Calculated properties

formula	symmetry	system	method	theoretical band gap Eg [eV]	experiment
AlMgBa	I4/mmm	-1% uniaxial strain along [110]	hybrid DFT (HSE06)	0.0	-
ZrNb3C2N2	P3m1	-	vdW-DF-cx	0.0	-
CoIrGe4	P4/mmm	-	hybrid DFT (HSE06)	0.0	-
ZnCd2Be2Te5	R3m	-	HISS+SOC	2.1	-
Tl4GeBi2S	I-42m	-	SCAN+rVV10	0.0	-
bct Si	I4/mmm	-	WC	0.2	Si (α): band gap 1.1 eV
NaHF2	Pnnm	-	hybrid DFT (HSE06)	9.5	-
MoNbHfN3	P312	-	hybrid DFT (HSE06)	0.0	-